r²SCAN with spin-orbit coupling run on TlSn₂I₅ in I4/mcm finished: spin splitting at the valence edge in r2SCAN = 0.000 meV, Rashba coefficient of the valence edge in r2SCAN = 0.00 eV Å, spin splitting at the conduction edge in r2SCAN = 0.000 meV, Rashba coefficient of the conduction edge in r2SCAN = 0.00 eV Å, valley splitting of the valence edge in r2SCAN = 0.000 meV
r²SCAN with spin-orbit coupling run on Sb₂O₂ICl in P1̄ finished: spin splitting at the valence edge in r2SCAN = 0.000 meV, Rashba coefficient of the valence edge in r2SCAN = 0.00 eV Å, spin splitting at the conduction edge in r2SCAN = 0.000 meV, Rashba coefficient of the conduction edge in r2SCAN = 0.00 eV Å, valley splitting of the valence edge in r2SCAN = 0.000 meV